DFT results

compound, symmetry, case, method, result
alpha-Al₂O₃, -, "carbon replacing aluminum adjacent to the aluminum vacancy, charge +3, spin 5/2, about C1 symmetry, nucleus: Al with 6 O at 1.91 to 1.93 Å, part of the defect, 3.69 Å from the atom with the most spin", HSE06 hybrid DFT, quadrupole coupling eQVzz/h of ²⁷Al 3.19 MHz; field-gradient asymmetry η 0.01; net spin on the atom (in its Voronoi cell) -0.001 electrons
wurtzite AlN, P63mc, "Si on N's site, charge 0, spin 1/2, about C1 symmetry, nucleus: Al with 3 N at 1.86 to 1.89 Å and 1 Si at 2.27 Å, 2.27 Å from the atom with the most spin", HSE06 hybrid DFT, quadrupole coupling eQVzz/h of ²⁷Al 6.10 MHz; field-gradient asymmetry η 0.52; net spin on the atom (in its Voronoi cell) 0.122 electrons; net s spin on the atom (in its PAW sphere) 0.013 electrons; net p spin on the atom (in its PAW sphere) 0.042 electrons; net d spin on the atom (in its PAW sphere) 0.014 electrons